First-principles data

Formula; Symmetry; Method; Result
monoclinic IrRu3V2; P2/m; r2SCAN meta-GGA; "shortest V–Ru bond length 2.52 angstrom; shortest V–Ir bond length 2.58 angstrom"
orthorhombic PdIr; Pmmn; r2SCAN meta-GGA; "distance between nearest iridium atoms 2.65 angstrom; shortest Ir–Pd bond length 2.67 angstrom"